DFT results

Task: estimate the r²SCAN result for Lu<sub>2</sub>FeB<sub>6</sub> (Pbam).
Answer: interband contribution to ε<sub>2</sub> at 0.5 eV 17, interband contribution to ε<sub>2</sub> at 0.75 eV 17, interband contribution to ε<sub>2</sub> at 1 eV 18, interband contribution to ε<sub>2</sub> at 1.25 eV 17, interband contribution to ε<sub>2</sub> at 1.5 eV 19 and interband contribution to ε<sub>2</sub> at 2 eV 19

Task: estimate the r²SCAN result for CsTaNiS<sub>3</sub> (P2<sub>1</sub>/m).
Answer: interband contribution to ε<sub>2</sub> at 0.5 eV 14, interband contribution to ε<sub>2</sub> at 0.75 eV 4.3, interband contribution to ε<sub>2</sub> at 1 eV 3.7, interband contribution to ε<sub>2</sub> at 1.25 eV 3.2, interband contribution to ε<sub>2</sub> at 1.5 eV 3.0 and interband contribution to ε<sub>2</sub> at 2 eV 4.7

Task: estimate the r²SCAN result for YPt<sub>2</sub>Cu<sub>3</sub> (Imm2).
Answer: interband contribution to ε<sub>2</sub> at 3 eV 12 and interband contribution to ε<sub>2</sub> at 5 eV 7.7

Task: estimate the r²SCAN result for BaCuGe<sub>2</sub> (R-3m).
Answer: interband contribution to ε<sub>2</sub> at 0.5 eV 15, interband contribution to ε<sub>2</sub> at 0.75 eV 18, interband contribution to ε<sub>2</sub> at 1 eV 21, interband contribution to ε<sub>2</sub> at 1.25 eV 25, interband contribution to ε<sub>2</sub> at 1.5 eV 22 and interband contribution to ε<sub>2</sub> at 2 eV 17

Task: estimate the r²SCAN result for Zr3Co (Cmcm).
Answer: interband contribution to ε<sub>2</sub> at 0.5 eV 84, interband contribution to ε<sub>2</sub> at 0.75 eV 69, interband contribution to ε<sub>2</sub> at 1 eV 46, interband contribution to ε<sub>2</sub> at 1.25 eV 38, interband contribution to ε<sub>2</sub> at 1.5 eV 31 and interband contribution to ε<sub>2</sub> at 2 eV 26

Q: What does r2SCAN+rVV10 give for CsCdH (Cmcm)?
A: The interband contribution to ε<sub>2</sub> at 0.5 eV is 1.3, the interband contribution to ε<sub>2</sub> at 0.75 eV is 0.41, the interband contribution to ε<sub>2</sub> at 1 eV is 0.29, the interband contribution to ε<sub>2</sub> at 1.25 eV is 1.2, the interband contribution to ε<sub>2</sub> at 1.5 eV is 2.1 and the interband contribution to ε<sub>2</sub> at 2 eV is 3.6.

Q: What does r²SCAN give for La4Ni2Ga5 (P2/m)?
A: The interband contribution to ε<sub>2</sub> at 0.5 eV is 77, the interband contribution to ε<sub>2</sub> at 0.75 eV is 51, the interband contribution to ε<sub>2</sub> at 1 eV is 36, the interband contribution to ε<sub>2</sub> at 1.25 eV is 28, the interband contribution to ε<sub>2</sub> at 1.5 eV is 25 and the interband contribution to ε<sub>2</sub> at 2 eV is 22.

Task: estimate the r²SCAN result for TiVGeC (P63mc).
Answer: interband contribution to ε<sub>2</sub> at 0.5 eV 25, interband contribution to ε<sub>2</sub> at 0.75 eV 42, interband contribution to ε<sub>2</sub> at 1 eV 48, interband contribution to ε<sub>2</sub> at 1.25 eV 23, interband contribution to ε<sub>2</sub> at 1.5 eV 16 and interband contribution to ε<sub>2</sub> at 2 eV 17

Q: What does r2SCAN+rVV10 give for Y<sub>8</sub>Te<sub>3</sub>Se<sub>3</sub>S (R-3m)?
A: The interband contribution to ε<sub>2</sub> at 3 eV is 4.2 and the interband contribution to ε<sub>2</sub> at 5 eV is 5.1.

Task: estimate the r²SCAN result for Mg<sub>6</sub>Pd<sub>5</sub>Cu (Immm).
Answer: interband contribution to ε<sub>2</sub> at 0.5 eV 57, interband contribution to ε<sub>2</sub> at 0.75 eV 16, interband contribution to ε<sub>2</sub> at 1 eV 7.5, interband contribution to ε<sub>2</sub> at 1.25 eV 4.8, interband contribution to ε<sub>2</sub> at 1.5 eV 3.7 and interband contribution to ε<sub>2</sub> at 2 eV 5.5

Task: estimate the r2SCAN+rVV10 result for PdRh<sub>3</sub>Se<sub>8</sub> (C2/m).
Answer: interband contribution to ε<sub>2</sub> at 3 eV 14 and interband contribution to ε<sub>2</sub> at 5 eV 5.5

Task: estimate the r²SCAN result for Hf<sub>5</sub>In<sub>3</sub>P (P6<sub>3</sub>/mcm).
Answer: interband contribution to ε<sub>2</sub> at 0.5 eV 46, interband contribution to ε<sub>2</sub> at 0.75 eV 29, interband contribution to ε<sub>2</sub> at 1 eV 30, interband contribution to ε<sub>2</sub> at 1.25 eV 24, interband contribution to ε<sub>2</sub> at 1.5 eV 25 and interband contribution to ε<sub>2</sub> at 2 eV 20